Formula, Space group, Functional, Result
Ca₄AgAu₃, I4/mmm, DFT (r2SCAN), reflectivity at 450 nm 52 %; reflectivity at 550 nm 51 %; reflectivity at 633 nm 49 %; reflectivity at 650 nm 51 %
BaAgGe₂, Cmcm, DFT (r2SCAN), "ħω_p (intraband, unscreened) 4.18 eV; unscreened plasma energy (minimum over polarisation directions) 2.44 eV; lowest volume plasmon energy Ep 11.51 eV; solar absorptance of an opaque sample 46 %; visible transmittance T_vis at a film thickness of 10 nm 40 %; width of the hyperbolic region 0.00 eV"
La2CuFeO6, R-3, DFT (r2SCAN), mean Cu spin moment together with the spin it induces in its surroundings 1.27 μ_B; mean Fe spin moment together with the spin it induces in its surroundings 4.26 μ_B
KAg2Zn2Cl7, R32, r2SCAN+rVV10 shifted to the HSE06 gap, static refractive index n(0) 1.58; ε_inf 2.50; n(589 nm) 1.60; birefringence in the long-wavelength limit 0.060; Δn at 589 nm 0.066; Abbe no. 37